1. SmMn2Si2 (I4/mmm), -1% biaxial strain in the (001) plane: PBEsol lowest optical phonon at the zone centre (negative if imaginary) 155.9 cm⁻¹
2. In2GaAsSb2 (P3m1), at 4.5 GPa: PET-OMat-S+D3(BJ) (machine-learned potential) lowest optical phonon at the zone centre (negative if imaginary) 22.63 cm⁻¹
3. cubic WS₃ (No. 221): PBEsol (remark: doubtful) lowest optical phonon at the zone centre (negative if imaginary) 59.99 cm⁻¹
4. Rb2PdCl4 (P4/mmm): r2SCAN lowest optical phonon at the zone centre (negative if imaginary) 70.02 cm⁻¹
5. B1 NbC, -0.8% (001) biaxial strain: MEAM (force field) lowest optical phonon at the zone centre (negative if imaginary) 513.0 cm⁻¹
6. trigonal ordered Sn₀.₂₅Si₀.₇₅ (No. 156), +1.6% axial strain in the [112̄0] direction: PET-OMAD-S (machine-learned potential) lowest optical phonon at the zone centre (negative if imaginary) 64.15 cm⁻¹
7. In6PAs5 (P3m1), -2.4% biaxial strain in the (0001) plane: r2SCAN lowest optical phonon at the zone centre (negative if imaginary) 28.32 cm⁻¹
8. Nb3TiN4 (P-6m2): PET-OMat-S (machine-learned potential) lowest optical phonon at the zone centre (negative if imaginary) 125.9 cm⁻¹
9. trigonal In₅GaP₅Sb (No. 156): PET-MAD-S 1.6 (machine-learned potential) lowest optical phonon at the zone centre (negative if imaginary) 28.58 cm⁻¹
10. In3Al2N2Sb3 (Imm2): PET-OMAD-S (machine-learned potential) lowest optical phonon at the zone centre (negative if imaginary) 20.31 cm⁻¹
11. rhombohedral ordered ScIn₀.₅Al₀.₅O₃ (No. 146): SevenNet-0 (machine-learned potential) lowest optical phonon at the zone centre (negative if imaginary) 153.1 cm⁻¹
12. wurtzite AlP (P63mc), at 8 GPa: LDA lowest optical phonon at the zone centre (negative if imaginary) 82.07 cm⁻¹, mean electronic relative permittivity 8.407, long-wavelength refractive index (mean over directions) 2.900, birefringence (extraordinary less ordinary index) 0.068 [expt.: AlP (F-43m) at ambient pressure: electronic permittivity 7.54; AlP (zincblende, F-43m) at ambient pressure: refractive index 3 (298 K)]
13. FeSi-type OsSi (No. 198): LDA lowest optical phonon at the zone centre (negative if imaginary) 123.0 cm⁻¹
14. cubic Zr₃SiO₈ (No. 215): PBEsol lowest optical phonon at the zone centre (negative if imaginary) 129.9 cm⁻¹, mean electronic relative permittivity 5.099, long-wavelength refractive index (mean over directions) 2.258, birefringence (extraordinary less ordinary index) 0.000
15. trigonal CuZnO₂ (No. 156): MACE-MPA-0 (machine-learned potential) lowest optical phonon at the zone centre (negative if imaginary) 67.95 cm⁻¹
16. orthorhombic TaSbO₅ (No. 47): PBEsol+U lowest optical phonon at the zone centre (negative if imaginary) -128.5 cm⁻¹